First-principles data

Task: estimate the DFT (r2SCAN) result for gold on the silicon site in HP3-SiS2 (1 in 8).
Answer: net spin moment of the cell 0.999 μB and largest spin moment on one atom 0.134 μB